First-principles data

Within HSEsol, C<sub>28</sub>H<sub>12</sub>F<sub>4</sub>N<sub>4</sub>O<sub>2</sub>S<sub>2</sub> (space group #2) (pressurized to 3 GPa) (remark: doubtful) is found to have an effective mass of electrons of 1.39 m0.

NiCaSi<sub>2</sub> (space group #194) was studied in PET-OMat-S (machine-learned potential), where its Debye temperature from elastic constants equals 429.3 K.

Al<sub>3</sub>Cu<sub>2</sub>CoTaScLi (space group #6) was studied in r2SCAN+SOC, where its calculated bandgap energy equals 0.00 eV.

Within HSE06, TaAuAgLiTe<sub>4</sub> (space group #16) is found to have a calculated direct gap E<sub>g</sub>,dir of 1.698 eV.

Within SOGGA11-X, Cs2CaCd2Te4 (space group C2/m) is found to have a calculated direct gap E<sub>g</sub>,dir of 3.735 eV.

Al<sub>2</sub>TiLa<sub>3</sub>O<sub>9</sub> (space group #164) was studied in PET-OMat-S (machine-learned potential), where its cell volume per atom equals 11.5 Å³ per atom.

Within PBEsol, TlPdSr (space group #189) is found to have an elastic stiffness c44 of 33.38 GPa, a ν<sub>H</sub> of 0.320, a longitudinal sound velocity v<sub>l</sub> (polycrystalline) of 3.150 km s⁻¹, an isotropic aggregate V<sub>S</sub> of 1.621 km s⁻¹ and a Debye temperature from elastic constants of 185.9 K.

ZnPd<sub>3</sub>Y<sub>2</sub>Si<sub>4</sub> (space group #115) (under biaxial strain of +1% in the (001) plane) was studied in PET-OMAD-S (machine-learned potential), where its strain energy per atom equals 0.839 meV atom⁻¹ and its mean in-plane stress (negative in compression) equals 0.840 GPa.

Within DD-RSH-CAM, Mn<sub>2</sub>MgO<sub>8</sub> (space group #164) is found to have a calculated direct gap E<sub>g</sub>,dir of 4.509 eV.

Sr2SnI6 (space group R-3m) was studied in PET-OMAD-S+D3(BJ) (machine-learned potential), where its Hill shear modulus equals 7.56 GPa, its E<sub>VRH</sub> equals 19.67 GPa, its elastic stiffness c11 equals 27.18 GPa, its elastic stiffness c12 equals 10.81 GPa, its elastic stiffness c13 equals 11.81 GPa and its elastic stiffness c33 equals 24.81 GPa.

HfBa<sub>2</sub>OS<sub>3</sub> (space group #71) was studied in PBEsol, where its isotropic aggregate V<sub>S</sub> equals 2.584 km s⁻¹ and its Debye temperature from elastic constants equals 299.9 K.

Within r2SCAN+rVV10, Zn<sub>3</sub>Cd<sub>2</sub>Mg<sub>3</sub>O<sub>8</sub> (space group #8) is found to have an effective mass of electrons of 0.26 m0.

Within LDA, Fe3Pt (space group Pm-3n) (spins 120° order) is found to have a calculated bandgap energy of 0.00 eV.

Within r2SCAN+rVV10, As<sub>4</sub>SeS<sub>2</sub> (space group #166) is found to have a theoretical density of 4.837 g/cm³, an avg. NN distance r<sub>NN</sub> of 2.544 Å, a lattice parameter a of 3.679 Å, a length of lattice vector c of 38.91 Å and a d<sub>avg</sub> (As site to first-shell neighbours) of 2.595 Å.

Within PET-OMat-S (machine-learned potential), In<sub>2</sub>CoFe<sub>4</sub> (space group #166) (+1.5% [0001] uniaxial strain) is found to have a strain energy per atom of 1.650 meV atom⁻¹ and a uniaxial stress σ (positive in tension) of 2.435 GPa.

B<sub>3</sub>N<sub>2</sub>P (space group #42) was studied in HSE06+BSE, where its median photon energy hν for optical transitions equals 4.762 eV.

Within r²SCAN, HgSnPb<sub>3</sub>Te<sub>5</sub> (space group #160) (remark: doubtful: it includes the strain energy of another functional's geometry) is found to have a formation enthalpy of -0.35 eV per atom.

Within PBEsol, InLa<sub>6</sub>Ge<sub>2</sub> (space group #189) (lattice parameters set to La<sub>6</sub>InSn<sub>2</sub> values) is found to have a calculated bandgap energy of 0.00 eV.

Sc<sub>2</sub>S<sub>2</sub>Se (space group #71) (+3% shear deformation between [001] and [100]) was studied in PBEsol, where its effective mass of electrons equals 0.42 m0.

GaCuPt<sub>2</sub> (space group #123) was studied in mBEEF (remark: doubtful), where its Fermi velocity averaged over the Fermi surface equals 5.464 10⁵ m/s.

Hg<sub>4</sub>P<sub>6</sub>N<sub>12</sub>S (space group #217) was studied in PET-OMat-S (machine-learned potential), where its bulk elastic modulus equals 149 GPa.

Al<sub>4</sub>Ti<sub>3</sub> (space group #139) was studied in AM05, where its DOS near E<sub>F</sub> (about ±0.2 eV) equals 0.783 states/eV per atom.

Ni<sub>6</sub>Rh<sub>3</sub>V<sub>2</sub>Ta (space group #12) (under biaxial strain of +3% in the (100) plane) was studied in HSE06, where its cell volume per atom equals 12.5 Å³ per atom.

MoTaN (space group #129) (pressurized to 6 GPa) was studied in HSE06, where its DOS near E<sub>F</sub> (about ±0.2 eV) equals 0.193 states/eV per atom.

SnAg<sub>4</sub> (space group #12) (under biaxial strain of +2.4% in the (100) plane) was studied in PBEsol (remark: doubtful), where its strain energy per atom equals 5.348 meV atom⁻¹.

Within MS2, NbScO<sub>4</sub> (space group #88) (remark: doubtful: it includes the strain energy of another functional's geometry) is found to have a formation enthalpy of -3.27 eV per atom.

Ga<sub>3</sub>PBi<sub>2</sub> (space group #123) was studied in HSE06, where its calculated bandgap energy equals 0.00 eV.

V<sub>2</sub>Se<sub>5</sub> (space group #59) was studied in HISS, where its effective mass of electrons equals 0.45 m0.

the calcium tungsten indium oxide Ca2WInO6 (space group Fm-3m, #225) (constrained to the Ba2WInO6 lattice) was studied in LDA (remark: doubtful: the average over energy may be far from the value at the Fermi level itself, and can even change the other way), where its DOS near E<sub>F</sub> (about ±0.2 eV) equals 0.732 states/eV per atom.

Within GW (G0W0 from PBE), CO<sub>2</sub> (space group #64) is found to have a calculated bandgap energy of 10.38 eV.

Within HSE06, Pt<sub>5</sub>Mn<sub>3</sub> (space group #10) (under biaxial strain of -1% in the (001) plane) is found to have a magnetic moment per atom of 0.00 μB/atom.

Ga<sub>2</sub>BiScO<sub>6</sub> (space group #147) (lattice parameters set to YScGa<sub>2</sub>O<sub>6</sub> values) was studied in DD-RSH-CAM, where its calculated bandgap energy equals 4.61 eV.